Computed values

Formula; Space group; Case; lab value; Theory; Remark; Result
trigonal Al3BN3P; P3m1; keeping the Ga3BN3P lattice; -; HSE06; -; computed direct band gap 2.019 eV
tetragonal Al3N2P; I-4m2; -; -; PBEsol; -; minimum optical phonon frequency ω_min at the Γ point (imaginary modes negative) 172.4 1/cm
cubic ZnIr2Te4; Fd-3m; -; -; PBEsol; doubtful; "mean electronic dielectric constant ε∞ 17.96; average κL at room temperature 11.51 W/m·K; Tr(κL)/3 at room temperature with zero isotopic mass variance 11.73 W/m·K; n∞ (orientational average) 4.237"
orthorhombic Au3Cu5; Cmmm; -; -; EAM (force field); -; volume per atom 13.5 Å³/atom
tetragonal Ba4Zr3O10; I4/mmm; -; -; PBEsol; -; bulk modulus K 139 GPa
hexagonal Ta4TiN5; P-6m2; -; -; SevenNet-l3i5 (machine-learned potential); -; "shear modulus (VRH average) 181.3 GPa; Young's modulus E in the Hill approximation 456.5 GPa; C11 551.0 GPa; C12 229.9 GPa; C13 125.9 GPa; C33 779.3 GPa"
Ti2AlN; P63/mmc; -1% biaxial strain in the (0001) plane; -; LDA; -; D(E) averaged from about 0.2 eV below to about 0.2 eV above EF 0.461 states/eV per atom
tetragonal HfZrLi2; P4mm; keeping the HfZrAg2 lattice; -; r2SCAN; -; "D(E) averaged from about 0.2 eV below to about 0.2 eV above EF 0.685 states/eV per atom; average Fermi velocity 3.844 10⁵ m/s"
trigonal CuAsS; P-3m1; -; -; PET-OMat-S (machine-learned potential); -; bulk modulus K 69 GPa
VCrPt4; Pmmm; +3% uniaxial strain along [010]; -; r2SCAN; doubtful; computed band gap 0.00 eV
rhombohedral Hf2V3Pt; R-3m; -; -; MACE-MPA-0 (machine-learned potential); -; "shear modulus (VRH average) 52.01 GPa; Young's modulus E in the Hill approximation 141.7 GPa; C11 226.6 GPa; C12 137.1 GPa; C13 138.2 GPa; C33 263.4 GPa"
TaRh2Al3; P4/mmm; -; -; mBEEF; -; volume per atom 14.0 Å³/atom
monoclinic Pb3Sn3Se2Te4; C2/m; under biaxial strain of +1.5% in the (010) plane; -; r2SCAN; -; minimum optical phonon frequency ω_min at the Γ point (imaginary modes negative) -46.25 1/cm
monoclinic HgAuBi2As2; Pm; -; -; PBEsol; -; "crystallographic density Dx 11.04 g cm⁻³; average nearest-neighbor distance ⟨dNN⟩ 2.749 Å; unit cell dimension a 4.997 Å; b-axis length 4.081 Å; lattice parameter c 7.118 Å; β (conventional cell) 90.37 degrees"
cubic Hf2MoPd; Fm-3m; -; -; PBEsol; -; ΘD (elastic) 309.0 K
monoclinic Cd3Zn2Se4Te; Cm; -; -; HISS; -; computed direct band gap 1.914 eV
tetragonal GaAlN2; P4/nmm; -; -; HSE06+BSE; -; n_BSE(589 nm) 2.479
trigonal GaAlAsN; P3m1; -; -; PBEsol; -; formation energy from the elements -0.26 eV/atom
A15 Ta3Au; -; -; a = 5.222 Å (Cr3Si type); r2SCAN; -; "unit cell dimension a 5.210 Å; crystallographic density Dx 17.37 g cm⁻³; average nearest-neighbor distance ⟨dNN⟩ 2.682 Å"
defect stannite ZnGa2Se4; -; -; -; PBEsol; -; formation energy from the elements -0.61 eV/atom
tetragonal TaNbGe; I4mm; -; -; PET-OMat-S (machine-learned potential); -; formation energy from the elements -0.20 eV/atom
In5NSb4; I-4; -; -; r2SCAN; -; "crystallographic density Dx 5.956 g cm⁻³; average nearest-neighbor distance ⟨dNN⟩ 2.510 Å; unit cell dimension a 9.801 Å; lattice parameter c 6.241 Å; average of the 4 shortest interatomic distances from the N site 2.209 Å"
tetragonal MnSi2; P4/mmm; -; -; MS2; -; magnetic moment 0.26 μB/atom
tetragonal Na2O; P4_2/mnm; -; -; PBEsol; -; "minimum optical phonon frequency ω_min at the Γ point (imaginary modes negative) 73.42 1/cm; average κL at room temperature 7.359 W/m·K; phonon thermal conductivity κph in the plane normal to c at room temperature 6.391 W/m·K; κph ∥ c at room temperature 9.297 W/m·K; Tr(κL)/3 at room temperature with zero isotopic mass variance 7.361 W/m·K"
cubic Ni2In; Fd-3m; keeping the Cu2In lattice; -; PBEsol+SOC; -; magnetic moment 0.00 μB/atom
Ag2Cu3Al2; C2/m; -; -; BEEF-vdW; -; volume per atom 14.8 Å³/atom
hexagonal SrPdSi; P6_3/mmc; -; -; PBEsol; -; formation energy from the elements -0.67 eV/atom
monoclinic Cu2GeS3; Cc; -; -; r2SCAN; -; volume per atom 18.3 Å³/atom
orthorhombic Co4GaAl2Sn; Pmmm; -; -; LDA; -; "D(E) averaged from about 0.4 eV below to about 0.4 eV above EF 0.585 states/eV per atom; spin polarisation of the electronic states near the Fermi level 12.00 %; max. atomic spin moment ms 0.609 Bohr magnetons"
rhombohedral HfNb3O6; R-3; -; -; r2SCAN; -; hole eff. mass (directional harmonic avg.) 2.867 m_0
monoclinic MgPb4S4Se; C2/m; -; -; PBEsol; -; volume per atom 24.7 Å³/atom
monoclinic CsPdBr3; C2/m; under biaxial strain of +1.5% in the (100) plane; -; M06-SX; -; computed direct band gap 3.155 eV